First-principles data

## Rh(acac)3* → Rh(acac)2* + acac* on Rh(211), acac: acetylacetonate
rev-vdW-DF2 results
remark: DFT didn't follow the whole path
Rh-O distance in the transition state (breaking bond): 2.10 Å
magnitude of the transition state's imaginary frequency (rigid slab): 101 cm-1
net Bader charge on the adsorbate in the transition state: -0.70 e
zero-point correction to the forward barrier: -0.12 eV